formula	space group	functional	remark	energy relative to the R-3 phase [meV atom⁻¹]
orthorhombic cadmium titanate	Pnma, No. 62	r2SCAN	doubtful: it includes the strain energy of another functional's geometry	23.19